First-principles data

Y₂Os in I4/mmm, no. 139 by DFT (r2SCAN) → volume 25.5 Å³/atom